Computed values

Calculations on 4H-SiC (P63mc) with Ga on 2.08% of the Si sites (1.0×10²¹ cm⁻³) (periodic array of neutral dopants, site beside 4 C (hexagonal), at the undoped r2SCAN lattice, site symmetry 3m, no spin-orbit coupling) with LAK on r2SCAN geometries (remark: not checked against measurements) yield a calculated band gap of the pristine host of 3.008 eV.
With B2GP-PLYP-D3(BJ)//ωB97X-D3(BJ), we obtain for the gas-phase dissociative electron attachment e⁻ + IrCl(NH2) → Ir(NH2) + Cl⁻ (remark: not checked against measurements; a ground state's spin is unsure; spin-contaminated) a thermochemical threshold at 0 K of 0.27 eV.
Calculations on the reaction In* + 3 F* + 3 HNMe2(g) → In vacancy + In(NMe2)3(g) + 3 HF(g) at a top In atom (originally bonded to 6 F) on InF$_3$(01$\bar{1}$2) (1.17 nm² supercell) with HSE06-D3(BJ)//r2SCAN+rVV10 (remark: r2SCAN+rVV10 missed its lab check on which materials etch) yield an overall reaction energy, normalised to the number of atoms removed of 6.47 eV.
Calculations on gaseous H3PO3 (name: phosphonic acid) with B2GP-PLYP-D3(BJ)//ωB97X-D3(BJ) (remark: not checked against measurements) yield an adiabatic ionization potential of 10.69 eV.
Calculations on the point defect In$_\text{Si}$ in diamond cubic Si (space group Fd$\bar{3}$m) (-1 charge state, 1 × 10²⁰ defects per cm³, excluding phonon scattering by free carriers) with PBEsol (partly with r2SCAN force constants) + T-matrix and Boltzmann transport (remark: the same calculation in r2SCAN missed its lab check on dopants that give free carriers) yield an average defect scattering rate of 1 THz phonons from the force-constant difference alone of 0.039 ns⁻¹, an average defect scattering rate of 1.5 THz phonons from the force-constant difference alone of 0.21 ns⁻¹, an average defect scattering rate of 2 THz phonons from the force-constant difference alone of 0.82 ns⁻¹, an average defect scattering rate of 3 THz phonons from the force-constant difference alone of 55 ns⁻¹, an average defect scattering rate of 4 THz phonons from the force-constant difference alone of 95 ns⁻¹ and an average defect scattering rate of 6 THz phonons from the force-constant difference alone of 56 ns⁻¹.
Calculations on an In atom (with a share of the trapped electrons; neighbours O at 2.11, 2.21, 2.31 and 2.52 Å; nearest metal Ga at 2.56 Å; 3.98 Å from the defect) at interstitial H (charge -1; as a hydroxyl; nearest metals Ga at 2.5 Å, In at 2.7 Å, Ga at 2.8 Å, In at 3.0 Å and Zn at 3.1 Å) in amorphous mixed oxide of indium, gallium and zinc in the atomic proportions 1:1:2 with LAK on r2SCAN geometries (remark: such values missed their lab check, which had only other elements; a learned potential made the glass; the structure isn't a minimum in HSE06; metals trap two of the electrons, and in HSE06 such forms are almost never as stable as charge +1; includes a lasting rearrangement of the glass) yield a ¹¹⁵In quadrupolar coupling constant C_Q of -387 MHz and an asymmetry η$_Q$ of the quadrupole coupling tensor of 0.12.
Calculations on cyclo-CH$_2$CH$_2$CH$_2$CHCH_ads at the Mo(321) surface with detailed balance with unit sticking on RPBE//rev-vdW-DF2 (remark: the same calculation in rev-vdW-DF2 missed its lab check on binding energies) yield a log10(k$_d$/s⁻¹) for desorption at 200 °C of 8.7, a log10(k$_d$/s⁻¹) for desorption at 300 °C of 10.2 and a log10(k$_d$/s⁻¹) for desorption at 400 °C of 11.2.
With transition-state theory on optB88-vdW//r2SCAN+rVV10, we obtain for tetrakis(ethylmethylamido)hafnium adsorbed on a full inhibitor layer of butylphosphonic acid (bound by BuPO3H2 → PC4H10O3* + ½ H2; 5.4 per nm²), less one molecule per cell, on bare W(110) slab (1.48 nm² slab cell, gas phase at 10 Pa) (remark: not checked against measurements; the reference layer relaxed to a lower form; with estimated vibrations) a log10 θ$_{eq}$ of the intact molecule at 250 °C, neglecting reactions of -8.1.
With LAK on r2SCAN geometries, we obtain for an O atom (bonded to 3 In; 2.68 Å from the defect) at an O vacancy holding one H (charge +1; as H on metal; the missing O was bonded to 4 In; nearest metals In at 2.2 Å, In at 2.3 Å, In at 2.4 Å, In at 2.5 Å and In at 3.7 Å) in a-InGaO (In:Ga = 1:1) (remark: such values missed their lab check; a learned potential made the glass) a C_Q (e²qQ/h) of ¹⁷O of 4.13 MHz.
With ωB97M-V with measured sublimation enthalpies, we obtain for the conversion of RuO$_4$(g) + 4 SiH$_4$(g) into elemental Ru(s) + 4 SiH$_3$OH(g) (remark: this method missed its lab check) an enthalpy of reaction at 298 K of -12.55 eV.
With rev-vdW-DF2, we obtain for F transfer to the surface (TiF$_4$* → TiF$_3$* + F*) on the Si-terminated C54-TiSi$_2$(111) slab with a preadsorbed Si adlayer of 8.8 atoms nm⁻² (supercell area of 1.36 nm²) (remark: this method missed its lab check on clean surfaces' barriers; DFT didn't follow the whole path; the saddle is mainly another motion than the bond's breaking) a barrier height from the adsorbed reactant to the transition state of 0.57 eV, a transition-state energy relative to the separately adsorbed products of 0.61 eV, an apparent activation energy relative to the gas-phase reactant of 0.32 eV and a difference in gas-referenced transition-state energy between the covered and clean surfaces (covered − clean) of 0.37 eV.
Calculations on gaseous WMe4⁻ (doublet, anion of: tetramethyltungsten) with ωB97X-D3(BJ) yield a centre-to-ligand W–C distance of 2.139 angstrom, a θ$_{min}$(C–W–C) of 96 deg and a largest C–W–C bond angle of 141 deg.